Computed values

Formula & Functional & Amount of drive-in [nm] & Sheet resistivity [Ω/sq] & Dopant roll-off at the junction [nm/decade] & Surface concentration of electrically active dopant [10¹⁹ cm⁻³] \\
\hline
18 nm of Si with 6×10²⁰ cm⁻³ P on 1×10¹⁸ cm⁻³ B, after 0.002 s at 1250 °C & VASP (r²SCAN) with the Fermi model & 11.4 & 219 & 1.05 & 33.1 \\
20 nm of Si with 4.6×10²⁰ cm⁻³ P on 1×10¹⁸ cm⁻³ In, after 0.01 s at 1200 °C & VASP (LDA) & 9.71 & 219 & 1.19 & 35.3 \\